DFT results

GaGe2Bi in I-42d was studied in r²SCAN+rVV10, where its volume per atom equals 27.1 Å³ per atom.

CeLi2KSb2 in P-3m1 was studied in HSE06, where its calculated E_gap equals 1.17 eV.

Within r2SCAN, Al2TiSi in I4/mmm is found to have an incompressibility of 125 GPa.

Within r2SCAN, GaPtPdLa in P-3m1 is found to have a 5d-projected local density of states at the Fermi level per eV per lanthanum atom of 0.53, a 4f-projected local density of states at the Fermi level per eV per lanthanum atom of 0.082, a 4d-projected local density of states at the Fermi level per eV per palladium atom of 0.16, a 5d-projected local density of states at the Fermi level per eV per platinum atom of 0.15, a 4s-projected local density of states at the Fermi level per eV per gallium atom of 0.048 and a 4p-projected local density of states at the Fermi level per eV per gallium atom of 0.56.